Calculated properties

| Crystal | Space group | Case | Functional | Remark | r_min(Li–B), charge state q = -1 [angstrom] |
|---|---|---|---|---|---|
| B4C | Cm | Li_i center | DFT-HSE06 | this charge state isn't settled | 1.92 |